Simulation summary

We ran DFT (PBEsol) on CoV4Se8 (space group C2/m, no. 12) and found that its net magnetic moment is 0.09 μB/atom.
We ran DFT (PBEsol) on Al3Co4Ge (space group Pmmm, no. 47) (-1% uniaxial strain along [001]) and found that its longest distance from Al to its first shell of neighbours is 2.865 Å and its mean transverse strain is 0.278 %.
When AlGaCu2Se4 (space group Aem2, no. 39) is calculated with r2SCAN meta-GGA, the volume is 21.8 Å³/atom.
When YbNbO4 (space group I41/amd) is calculated with mBJ (remark: 4f levels left out), the hole mass (harmonic mean over directions) is 1.797 m_e.
We ran HSE06 hybrid DFT on HgCaSr4 (space group P4/mmm, no. 123) (remark: without LO-TO splitting) and found that its highest zone-center phonon frequency is 124 cm-1.
When bismuth diselenide (space group C2/m, no. 12) is calculated with r2SCAN+D3(BJ), the volume is 27.8 Å³/atom.
We ran PET-OMat-S (machine-learned potential) on Mo2Ag3Co3 (space group Amm2) (+3% uniaxial strain along [010], other dimensions held) and found that its energy relative to the unstrained cell is 8.402 meV/atom and its uniaxial stress, positive in tension is 5.590 GPa.
When Ge2SiC2 (space group C2/m, no. 12) is calculated with PET-OMAD-S (machine-learned potential), the formation energy is 0.59 eV/atom.
When Ce2IrGe (space group P21/m) is calculated with DFT (PBEsol), the formation energy is -0.71 eV/atom.
When C18H10F6 (space group P-1, no. 2) (at 2 GPa) is calculated with HSE06+D3, the lattice constant a is 6.645 Å, the lattice constant b is 6.733 Å, the lattice constant c is 7.126 Å, the density is 1.818 g/cm³, the mean distance to the nearest neighbour is 1.192 Å and the shortest distance from F to its first shell of neighbours is 1.342 Å.
When Co4PtRh3 (space group R3m) (at 10 GPa) is calculated with MACE-MPA-0 (machine-learned potential), the volume is 12.6 Å³/atom.
When Al2Fe3Si (space group P-3m1, no. 164) (+1% biaxial strain in the (0001) plane) is calculated with r2SCAN meta-GGA, the density of states within about 0.2 eV of the Fermi level is 0.784 states/eV per atom, the spin polarisation near the Fermi level is -66.56 %, the largest spin moment on one atom is 0.830 μB, the energy relative to the unstrained cell is 2.853 meV/atom and the mean in-plane stress, positive in tension is 4.001 GPa.
When Pb4H8N2S2 (space group C2/c) is calculated with M06-SX, the theoretical smallest direct gap is 2.876 eV.
We ran DFT (PBEsol) on Ni5Fe (space group P4/mmm, no. 123) and found that its net magnetic moment is 0.94 μB/atom.
We ran GW (G₀W₀@r2SCAN) on zinc aluminate (space group Cmcm, no. 63) and found that its theoretical smallest direct gap is 6.388 eV.
We ran BLYP on Ni4Ir (space group Immm, no. 71) and found that its density of states within about 0.2 eV of the Fermi level is 1.672 states/eV per atom, its spin polarisation near the Fermi level is -25.15 % and its largest spin moment on one atom is 0.574 μB.